Calculated properties

| Compound | Space group | Theory | ion-clamped dielectric constant (r²SCAN) |
|---|---|---|---|
| tetraphosphorus pentasulfide (P4S5) | P2_1/m, No. 11 | r²SCAN | 5.33 |